DFT results

trigonal AlGa5P6 (P31m) | DFT (PBE) | cell volume per atom 21 A^3/atom
orthorhombic Ti2Mo2CN3 (Imm2) | DFT (r2SCAN) | average DOS within approximately ±0.2 eV of the Fermi level 0.336 states/eV per atom